DFT results

According to r²SCAN+rVV10, LaAgPoS (R-3m) has a La–S nearest-neighbor distance of 2.83 Å and an Ag–Po nearest-neighbor distance of 2.91 Å.
At the r2SCAN level, Sc4MgRu3 (P4/mmm) shows a Sc–Ru nearest-neighbor distance of 2.76 Å and a Sc–Mg nearest-neighbor distance of 2.91 Å.
According to r2SCAN, VPd14Ag (P4/mmm) has a V–Pd nearest-neighbor distance of 2.71 Å, a d_NN(Pd–Pd) of 2.72 Å and a Pd–Ag nearest-neighbor distance of 2.77 Å.
According to r²SCAN+rVV10, CsNiUSe3 (Cmcm) has a Ni–Se nearest-neighbor distance of 2.40 Å, a U–Se nearest-neighbor distance of 2.79 Å and a Cs–Se nearest-neighbor distance of 3.58 Å.
According to r2SCAN, Li2CeBiS4 (P2/m) has a Li–S nearest-neighbor distance of 2.76 Å, a Bi–S nearest-neighbor distance of 2.82 Å and a Ce–S nearest-neighbor distance of 2.84 Å.
According to r²SCAN+rVV10, Tl2ThSe3 (C2/m) has a Th–Se nearest-neighbor distance of 2.90 Å and a Tl–Se nearest-neighbor distance of 3.16 Å.
According to r²SCAN+U, CsNiO2 (C2/m) has a Ni–O nearest-neighbor distance of 1.78 Å and a Cs–O nearest-neighbor distance of 2.97 Å.
According to r2SCAN, RhPt2Cu (Cmmm) has a d_NN(Pt–Pt) of 2.71 Å and a Rh–Cu nearest-neighbor distance of 2.71 Å.